According to r2SCAN meta-GGA, MgAl<sub>2</sub>H<sub>8</sub> (magnesium tetrahydroaluminate) (space group P-3m1, trigonal) has a computed electronic band gap of 5.19 eV.

According to r2SCAN+rVV10, Be<sub>2</sub>RaSeBr<sub>4</sub> (space group P-42<sub>1</sub>m, tetragonal) has a computed electronic band gap of 3.23 eV.